Computed values

According to r²SCAN, the (101̄0) SSb₂Sc₃ surface [No. 164] (13.6 Å thick) has a surface formation energy of 1.28 J m⁻².

At the optB86b-vdW level, Hf2RhAl3 [R-3m] shows a density of states N(E) averaged over approximately E_F ± 0.4 eV of 0.767 states/eV per atom.